DFT results

* Au2Cu2Se7 in No. 2: r2SCAN+rVV10 bulk-to-shear modulus ratio 1.83, longitudinal elastic wave velocity (vl) 2.51 km/s, transverse sound velocity 1.41 km/s, average sound velocity 1.57 km/s, Debye temperature TD 159 K, lower limit of lattice thermal conductivity 0.34 W/m-K
* (C4H8O2S2)(C4H6O4) in No. 2: r2SCAN+rVV10 E(VB) − E(VB−1) 0.01 eV